[ωB97M-V//ωB97X-D3(BJ)] reactant complex of the gas-phase addition MoO2Cl2 + SiH3N(CH3)2 → MoO(N(CH3)2)(SiH3O)Cl2, singlet (remark: not checked against measurements): enthalpy at 298 K relative to the separated reactants = -62.9 kJ/mol
[a mean-field microkinetic model on optB88-vdW//rev-vdW-DF2 (worse than guessing on published processes)] thermal HfSi ALD (HfI4 → SiH4) on the Si-terminated (210) face of HfSi (axis convention b < c < a), doses: 10 Pa for 2 s then 100 Pa for 10 s, with 5 s purges (remark: this model missed its lab check; some by-products' volatility is assumed; no growth of HfSi; that may be false, as this functional puts deposition too far uphill): net Hf growth per cycle (400 °C) = 0.00 atoms/nm², net Si growth per cycle (400 °C) = 0.00 atoms/nm²
[rev-vdW-DF2] CH3 adsorbed on Al-terminated Al3Ti(110) precovered with 8.6 CH3 per nm², 1.4 nm² cell (remark: the surface itself rearranges; the layer rearranges into a lower form than its reference; an adsorbed state may be short-lived; the layer has a lower arrangement that the search missed; the layer is metastable): shortest bond from adsorbate C to surface Al = 2.03 Å, C-H bond length within the adsorbate = 1.10 Å
[r2SCAN+rVV10//rev-vdW-DF2] reaction Ir(CH2CHCHCH2)(Cp)* → Ir(Cp)* + CH2CHCHCH2* on Ir(111) precovered with 7.4 O per nm², 1.61 nm² cell (remark: the same calculation in rev-vdW-DF2 missed its lab check on clean surfaces' barriers; DFT didn't follow the whole path): activation barrier from the adsorbed reactant = 1.04 eV, energy of the transition state relative to the gas-phase reactant = -0.44 eV
[HSE06 ΔSCF on r2SCAN geometries] non-crystalline In–Ga–Zn oxide with [In]:[Ga]:[Zn] = 1:1:4, Zn atom (neighbours O at 1.94 and 1.95 Å; H at 1.75 Å; nearest metal Zn at 2.67 Å; 1.56 Å from the defect) at an O vacancy holding one H (charge -1; as H on metal; the missing O was bonded to 1 In and 2 Zn; nearest metals Zn at 1.6 Å, Zn at 1.8 Å, In at 1.8 Å, In at 2.8 Å and Zn at 2.8 Å) (remark: not checked against measurements; a learned potential made the glass; metals trap two of the electrons, and in HSE06 such forms are almost never as stable as charge +1; without the cell's charged background, about 0.2 eV higher per unit of positive charge): core-level Zn 2p binding-energy shift (relative to its element's mean in the defect-free film) = 0.42 eV
[harmonic transition-state theory on optB88-vdW//rev-vdW-DF2] the reaction ZrCp2* + H* → Zr(Cp)* + CpH* on Al-terminated D023-ZrAl3(110) (remark: the same calculation in rev-vdW-DF2 missed its lab check on barriers; the path may rise further; only an estimate, as no saddle converged): log10 of the forward rate constant in s⁻¹ (200 °C, per site at unit coverages) = -0.8, log10 of the forward rate constant in s⁻¹ (300 °C, per site at unit coverages) = 1.5, log10 of the forward rate constant in s⁻¹ (400 °C, per site at unit coverages) = 3.2, log10 of the backward rate constant in s⁻¹ (300 °C, per site at unit coverages) = 0.3
[DFT (r2SCAN)] Σ3 (111)[1-10] symmetric tilt grain-boundary diffusion of the substitutional S–vacancy pair, vacancy on Al sites, in CsCl-type RuAl (remark: not checked against measurements; a path might leave an antisite behind; the defect's lowest form includes an antisite, and might come apart; not relaxed in its magnetic state; a lower path may exist): migration barrier in the easiest direction minus the bulk's = -1.43 eV, migration barrier in the easiest direction minus the bulk's, plus the segregation energy = -2.94 eV
[r2SCAN on HSE06 geometries] wurtzite AlN (P63mc, no. 186), germanium–zirconium complex (Ge_Al–Zr_Al), charge -1, spin 1/2, about Cs symmetry, nucleus: Al with 4 N at 1.85 to 1.90 Å, 3.34 Å from the atom with the most spin, mean of 2 alike: quadrupole coupling eQVzz/h of ²⁷Al = -2.29 MHz, net spin on the atom (in its Voronoi cell) = 0.007 electrons
[r2SCAN on HSE06 geometries] HfSiO4 (I41/amd, no. 141), silicon–silicon complex (Si_Hf–Si_Hf), charge +1, spin 1/2, about C1 symmetry, nucleus: Hf with 8 O at 2.07 to 2.30 Å, 4.23 Å from the atom with the most spin (remark: the isotropic part lacks core polarization): isotropic ¹⁷⁷Hf hyperfine coupling a = -1.30 MHz, axial ¹⁷⁷Hf hyperfine coupling b (A∥ = a + 2b) = 0.14 MHz
[DFT (r2SCAN)] wurtzite GaN doped with 33.3% Nd on the cation sites, stress-free, one quasi-random Ga32Nd16N48 cell, single domain (remark: not checked against measurements): piezoelectric constant e33 = 1.17 C/m², piezoelectric constant e31 = -0.74 C/m², piezoelectric constant e15 = -0.45 C/m², piezoelectric constant e31,f of a clamped film = -1.30 C/m²
[HSE06 ΔSCF on r2SCAN geometries] amorphous Ga-Zn oxide (Ga:Zn = 1:1), O atom (neighbours Ga at 1.86 Å (which has 4 O), Ga at 1.86 Å (5 O), Zn at 2.21 Å (4 O), Zn at 2.27 Å (5 O); 2.61 Å from the defect) at an O vacancy (charge +2; the missing O was bonded to 2 Ga and 1 Zn; nearest metals Zn at 1.5 Å, Ga at 2.1 Å, Ga at 2.9 Å, Zn at 3.1 Å and Ga at 3.3 Å) (remark: not checked against measurements; a learned potential made the glass; includes a lasting rearrangement of the glass; without the cell's charged background, about 0.2 eV higher per unit of positive charge): core-level O 1s binding-energy shift (relative to its element's mean in the defect-free film) = 0.17 eV
[r2SCAN+rVV10] isolated Zr atom on substrate-free 1T-SnS2 single layer with a cross-layer S vacancy pair on nearest-neighbour top and bottom sites, at the transition state for passing through: deformation energy of the sheet = 3.42 eV
[HSE06 on r2SCAN geometries] cubic BN (F-43m) doped with O on 1.56% of the N sites (1.3×10²¹ cm⁻³), periodic array of neutral dopants, at the undoped r2SCAN lattice, no spin-orbit coupling (remark: not checked against measurements): dopant scattering potential for electrons (rms matrix element times cell volume, between states 1.74 Å⁻¹ apart and 0.00 eV from the band edge) = 120 eV Å³
[LDA on r2SCAN+rVV10 geometries] zero-bias MIM junction of FE Hf0.5Zr0.5O2(001) (Pca2_1) with Mo(110) on both sides, 8 cation planes thick, ordered alloy, bcc Mo strained to fit the film, single domain, polarization counted from cubic fluorite, with Ge in place of all the outermost cations at its top interface, at the bottom electrode (remark: the same calculation in r2SCAN+rVV10 missed its lab check; an interface reacted; includes any change in the interface's bonding): change in the electron barrier on polarization switching (pointing away from the electrode minus toward it) = 0.06 eV
[optB86b-vdW on r2SCAN geometries] RhSi (Pnma), Mg migration by the vacancy mechanism, on Si's site, paired with a vacancy of Si, axes b < a < c, rich limits set by the pure elements or spontaneous vacancies, ignoring other compounds (remark: the same calculation in r2SCAN missed its lab check; diffusion in real samples may be far faster): activation energy of diffusion with equilibrium vacancies (Rh-rich) = 2.24 eV, activation energy of diffusion with equilibrium vacancies (Si-rich) = 3.81 eV
[B3LYP-D4/C-PCM] TS for In-N bond rupture in In(OH)2(H2O)-NHIn(OH)2(H2O) (cluster model of InN) by aqueous OH⁻, 3 further explicit waters, etchant at 1 mol/L, hydrolysis; at this point: In-N breaks and H transfer: In-N distance (bond to the leaving group) = 2.900 Å, magnitude of the imaginary frequency = 163 cm-1
[DD-r2SCAN] rutile SnO2 (P42/mnm), C on O's site, net spin 0 μB at charge +4 and 1 μB at charge +3, in a metastable form at charge +4 and +3 (remark: it has rearranged away from the named sites; one charge is never the lowest (negative U); the same atoms are lower as another defect; an unsure charge correction; from an extrapolated curve; such barriers missed their lab check, and real ones can be far lower): classical capture barrier from the configuration-coordinate curves (electron capture at charge +4) = 0.01 eV, Marcus capture barrier (electron capture at charge +4) = 0.01 eV, Marcus capture barrier (hole capture at charge +3) = 0.18 eV
[transition-state theory with Eckart tunneling on PBE0-D3(BJ)//ωB97X-D3(BJ)] gas-phase ligand-exchange reaction ReF6 + AlH(CH3)2 → ReHF5 + Al(CH3)2F (remark: not checked against measurements; overstated, as the saddle lies below the reactants; strong spin-orbit coupling is left out): log10 of the rate constant in cm³ molecule⁻¹ s⁻¹ (100 °C, high-pressure limit) = -14.2, log10 of the rate constant in cm³ molecule⁻¹ s⁻¹ (200 °C, high-pressure limit) = -14.3, log10 of the rate constant in cm³ molecule⁻¹ s⁻¹ (300 °C, high-pressure limit) = -14.4, log10 of the rate constant in cm³ molecule⁻¹ s⁻¹ (400 °C, high-pressure limit) = -14.4
[DD-PBE0 on HSE06 geometries] cubic Y2O3 (Ia-3), Si on Y's site next to a vacancy of Y, charge -1, spin 1/2, on the Y site with 6 O at a mean 2.28 Å and the Y site with 6 O at a mean 2.28 Å, about C1 symmetry, nucleus: Y with 6 O at 2.24 to 2.35 Å, 5.32 Å from the atom with the most spin (remark: this charge is never the stable one; the isotropic part lacks core polarization): isotropic ⁸⁹Y hyperfine coupling a = -0.66 MHz, axial ⁸⁹Y hyperfine coupling b (A∥ = a + 2b) = -0.17 MHz
[RPBE on PBEsol geometries] Ta (Im-3m, no. 229), Ta-site Zn impurity at the mixed dislocation (b = 1/2⟨111⟩, character angle 71°), Burgers vector 1/2⟨111⟩, line along ⟨111⟩, glide plane (110), one defect per 8.5 Å of line (remark: the same calculation in r2SCAN missed its lab check): binding energy to the dislocation (positive if they attract) = 0.63 eV
[rev-vdW-DF2] bare Al(111), band of the Al-Cl stretch of Cl bonded to Al and Mo (mixed with the antisymmetric Mo-Cl stretch of Cl bonded to Al and Mo; Al-Mo stretch of Mo bonded to four Al and four Cl; 3 modes per cell) at the reacting site before the step MoCl4* → MoCl3* + Cl* (earlier: MoCl5 dissociates at its bond to Cl), 1.1 nm² cell: mean length of the stretching bonds = 2.348 Å
[ωB97M-V/SMD//B3LYP-D4 with no outer waters] Hg(C3H4N2)2(H2O)2²⁺ (aq), roughly seesaw, singlet, ligand bound by 2 ring N, protonated at ring N ×2; ligand, in any protonation state: imidazole: HOMO energy = -9.735 eV, LUMO energy (may be a diffuse state) = 0.414 eV, continuum solvation energy = -755.8 kJ/mol, dipole moment (about the center of mass) = 6.12 D
[HSE06 on r2SCAN+rVV10 geometries] Mg-Hf co-doped h-BN-like Al0.75Sc0.25N (8.33% Mg, 8.33% Hf of cation sites), constrained to be planar, stress-free, one quasi-random Al28Sc12Hf4Mg4N48 cell (remark: not checked against measurements): highest filled level relative to the wurtzite phase's (aligned at the anions) = 0.80 eV, lowest empty level relative to the wurtzite phase's (aligned at the anions) = -0.18 eV
[PBEsol on r2SCAN geometries] Al3Nb (I4/mmm, no. 139), vacancy-assisted cobalt migration, on Al's site, paired with a vacancy of Al (remark: not checked against measurements; activation energies built on it missed their lab check): migration barrier (within the (001) plane) = 1.33 eV, upper bound on the migration barrier (in all three dimensions) = 1.48 eV, top of the highest hop in which the guest moves (above the lowest guest-vacancy pair) = 1.33 eV